Within DFT-HSE06, a Mg_Si center in 4H-silicon carbide [P63mc, hexagonal] (4H polytype, charge 0, spin 1, on the quasi-cubic site of Si, about Cs symmetry, nucleus: C with 4 Si at 1.88 to 1.90 Å, 2.89 Å from the atom with the most spin, mean of 2 alike) is found to have an isotropic ¹³C hyperfine coupling a of 7.22 MHz, an axial ¹³C hyperfine coupling b (A∥ = a + 2b) of 3.20 MHz, a net spin on the atom (in its Voronoi cell) of 0.057 electrons, a net s spin on the atom (in its PAW sphere) of 0.003 electrons and a net p spin on the atom (in its PAW sphere) of 0.034 electrons.
The Vac_C–Vac_C center in diamond (carbon) (charge +1, spin 1/2, about Cs symmetry, nucleus: C with 3 C at 1.49 to 1.51 Å, with the most spin, mean of 2 alike) was studied in r2SCAN on HSE06 geometries (remark: may be spin-contaminated; in a test radical the isotropic part was over 25% off the all-electron value), where its isotropic ¹³C hyperfine coupling a equals 183 MHz and its axial ¹³C hyperfine coupling b (A∥ = a + 2b) equals 45.0 MHz.
Within r2SCAN on HSE06 geometries, the H_i–C_Si center in silicon (charge 0, spin 1/2, about C3v symmetry, nucleus: C with 1 H at 1.12 Å and 3 Si at 1.97 Å, part of the defect, 3.26 Å from the atom with the most spin) (remark: in a test radical the isotropic part was over 25% off the all-electron value) is found to have an isotropic ¹³C hyperfine coupling a of 89.0 MHz and an axial ¹³C hyperfine coupling b (A∥ = a + 2b) of 6.72 MHz.